DFT results

## At$_{3}$Ca$_{5}$P$_{3}$Sr [Cm]
HSE results
remark: doubtful: it includes the strain energy of another functional's geometry
energy of mixing from Sr2PAt and Ca2PAt in the R-3m structure: 3.516 meV/atom